{"compound": "monoclinic HfO2", "system": "iridium atom occupying a hafnium lattice site, spin-polarized, total moment 1 μB at charge state 0 and 0 μB at charge state -1", "method": "DD-r²SCAN", "remark": "such values missed their lab check", "emission width at 0 K (electron capture at charge 0) [eV]": 0.52}